Simulation summary

HSE06 on r²SCAN geometries predicts that an O atom (bonded to 1 Ga and 2 Zn; 1.61 Å from the defect) at interstitial H (charge -1; as a hydroxyl; nearest metals Ga at 2.4 Å, Zn at 2.5 Å, Zn at 2.5 Å, Zn at 2.7 Å and Ga at 2.7 Å) in amorphous In-Ga-Zn oxide (In:Ga:Zn = 1:3:2) (remark: such values missed their lab check; a learned potential made the glass; metals trap two of the electrons, and in HSE06 such forms are almost never as stable as charge +1; includes a lasting rearrangement of the glass) has a ¹⁷O quadrupole coupling C_Q (eQV_zz/h) of 3.26 MHz.
r²SCAN+rVV10 gives the reaction B-O + HF → B-F + H-O of one molecule with one B-O bond in borosilicate glass with an atomic ratio B:Si = 4:15 (modeled as Si30B8O72) (one bond selected for low E_product, r = 1.38 Å, θ(B–O–B) = 130°, nearest neighbors of attacked B: 3 O, of leaving O: 2 B) (remark: the glass is a bond-switching model) a zero-point energy correction to the pre-reaction complex energy (relative to the free gas and the empty glass) of 0.08 eV, a transition-state ΔZPE with respect to the free molecule and the bare glass of -0.03 eV and a zero-point energy correction to the reaction energy (relative to the free gas and the empty glass) of 0.11 eV.
r²SCAN + a Boltzmann size-effect model gives Au2Be in I4/mmm ((001) top surface, current in that plane and perpendicular to [100], single crystal with fully diffuse surfaces) (remark: not checked against measurements; its bulk resistivity comes from a calculation that missed its lab check) a ρ(295 K) of a square wire, w = h = 5 nm of 24.1 μΩ-cm, a ρ(295 K) of a square wire, w = h = 10 nm of 16.3 μΩ-cm and a ρ(295 K) of a square wire, w = h = 20 nm of 12.2 μΩ-cm.
DFT (r2SCAN) gives the 180° (110) wall between ferroelectric domains of Pca21 orthorhombic ZrO2 (with the tetragonal pattern reversed and the polar layers in register) (remark: not checked against measurements) a domain wall formation energy (DWE) of 172.3 mJ/m², an Eb for moving the whole wall by one step via oxygen crossing the cation plane of 38.3 mJ/m² and a polarization step across the DW, with oxygen crossing the cation plane of 135.9 μC/cm².